First-principles data

optB88-vdW//r²SCAN+rVV10 predicts that tetrakis(dimethylamido)hafnium adsorbed on a full inhibitor layer of acetylacetone (enol) (bound by Hacac + OH* → C5H7O2* + H2O; 2.0 per nm²) on amorphous TiO2 with 4.1 OH per nm² (1.46 nm² cell) (remark: not checked against measurements; one patch of a glass that a learned potential made) has an adsorption energy for molecular (undissociated) adsorption, negative if favourable of -1.31 eV.
rev-vdW-DF2//r²SCAN+rVV10 predicts that MoOCl4 adsorbed on a full inhibitor layer of acetic acid (bound by AcOH → C2H3O2* + ½ H2; 7.4 per nm²) on bare W(110) surface (supercell area of 1.48 nm²) (remark: not checked against measurements; the adsorbed precursor is ionized, so this holds only at about one per cell) has an adsorption energy for molecular (undissociated) adsorption, negative if favourable of -1.86 eV.